{"compound": "baddeleyite-type hafnia", "system": "oxygen-site vacancy next to niobium incorporated on the hafnium sublattice (V_O–Nb_Hf), charge -3, spin 1, on the O site with 3 Hf at a mean 2.08 Å, about C1 symmetry, nucleus: Nb with 4 O at 2.10 to 2.24 Å and 1 Hf at 2.78 Å, part of the defect and with the most spin", "method": "PBEsol on HSE06 geometries", "remark": "the ground state is unsure", "N↑ − N↓ in the atom's Voronoi cell [electrons]": 1.240}
{"compound": "c-silicon", "system": "germanium at a substitutional site next to gold at a substitutional site (Ge_Si–Au_Si), charge 0, spin 3/2, about C3v symmetry, nucleus: Si with 4 Si at 2.35 to 2.36 Å, 5.91 Å from the atom with the most spin, mean of 3 alike", "method": "PBEsol on HSE06 geometries", "remark": "the ground state is unsure", "N↑ − N↓ in the atom's Voronoi cell [electrons]": 0.035}
{"compound": "3C-silicon carbide", "system": "antisite silicon on the carbon sublattice (Si_C), 3C polytype, charge +1, spin 1/2, about Cs symmetry, nucleus: Si with 3 C at 1.85 Å and 1 Si at 2.24 Å, 2.24 Å from the atom with the most spin", "method": "HSE", "N↑ − N↓ in the atom's Voronoi cell [electrons]": 0.144, "s contribution to the site's PAW-sphere spin magnetisation [electrons]": 0.002, "p-projected spin magnetization within the atom's PAW sphere [electrons]": 0.066, "N_d↑ − N_d↓ in the atom's PAW sphere [electrons]": 0.018}